1. sudovikovite (PtSe2), Sb on the Pt site, 1 in 9: r2SCAN+D3(BJ) density of states within about 0.4 eV of the Fermi level 0.256 states/eV per atom
2. AlCr6P (Pm-3, #200), Cu on the Cr site, 1 in 24: DFT (LDA) density of states within about 0.4 eV of the Fermi level 0.763 states/eV per atom
3. Mg14CuAl (P-6m2), neutral Cu interstitial, 48-atom cell: DFT (LDA) (remark: doubtful) density of states within about 0.4 eV of the Fermi level 0.355 states/eV per atom
4. Cu3SiY2 (Pmm2, #25), In on the Si site, 1 in 4: GAM (remark: doubtful: it relaxed to a cell whose proportions differ from the given one's by over 8%) density of states within about 0.4 eV of the Fermi level 0.622 states/eV per atom
5. B2GeRh5Sc2 (P4/mbm, #127), Ti on the Sc site, 1 in 8: r2SCAN+SOC density of states within about 0.4 eV of the Fermi level 0.285 states/eV per atom
6. Hf3Se4Te4Ti (P3m1, #156), neutral Ti on the Te site (site 2 of 4), 36-atom cell: optB88-vdW density of states within about 0.4 eV of the Fermi level 0.470 states/eV per atom
7. InTi3 (Pm-3n, #223): OFR2 density of states within about 0.4 eV of the Fermi level 1.410 states/eV per atom
8. Ag6AlMg (P4/mmm, #123), Hg on the Al site, 1 in 4: DFT-HSE06 density of states within about 0.4 eV of the Fermi level 0.249 states/eV per atom
9. AgMg6Rh (I4/mmm, #139), neutral missing Ag atom, 72-atom cell: TM density of states within about 0.4 eV of the Fermi level 0.356 states/eV per atom
10. RuSc6Te2 (P31m, #157), Se on the Te site, 1 in 6: DFT-r2SCAN density of states within about 0.4 eV of the Fermi level 0.865 states/eV per atom
11. BCo6PbSn (F-43m, #216): DFT-PBEsol density of states within about 0.4 eV of the Fermi level 1.267 states/eV per atom, spin polarisation near the Fermi level -32.22 %, shear modulus (Hill average) 89.47 GPa, Young's modulus (Hill average) 233.0 GPa, largest spin moment on one atom 0.507 μB, energy of mixing from Co6BSn2 and Co6BPb2 in the Fm-3m structure 5.276 meV/atom
12. Fe2NS3 (Pm, #6): DFT-r2SCAN density of states within about 0.4 eV of the Fermi level 0.193 states/eV per atom, spin polarisation near the Fermi level -11.47 %, shear modulus (Hill average) 125.7 GPa, Young's modulus (Hill average) 300.0 GPa, highest zone-centre vibration of the computed cell 561.1 cm⁻¹, largest spin moment on one atom 1.119 μB
13. Ca5Sn2Sb (I4/mcm), neutral O interstitial, 32-atom cell: DFT-PBEsol density of states within about 0.4 eV of the Fermi level 0.314 states/eV per atom
14. IrSc2 (Fd-3m, #227), Co on the Ir site, 1 in 8: DFT-r2SCAN density of states within about 0.4 eV of the Fermi level 0.791 states/eV per atom
15. Al8Co4Sc (Immm, #71), Pb on the Al site (next to 5 Al, 4 Co and 1 Sc), 1 in 16: AM05 density of states within about 0.4 eV of the Fermi level 0.701 states/eV per atom
16. Mg15Sb (P-6m2, #187): DFT-HSE06 density of states within about 0.4 eV of the Fermi level 0.342 states/eV per atom